Simulation summary

crystal  space group  system  theory  result
InGaN2  Pmc21  (010) surface, 11.7 Å film  DFT (PBEsol)  nearest-neighbor distance averaged over all atoms 1.978 Å; slab thickness d between the centres of the outermost atoms 9.578 Å; shortest interatomic distance 1.932 Å
NaLaGa8  #12  -  DFT (PBE)  shortest interatomic distance 2.520 Å